Calculated properties

We ran vdW-DF2 on VN2F4 (space group P-1) and found that its magnetic moment per atom is 0.14 μ_B/atom.
When ordered Zn$_{0.5}$Cd$_{0.5}$P$_{2}$ (space group Pc, No. 7) is calculated with DSH, the calculated band gap E$_{g}$ is 2.18 eV.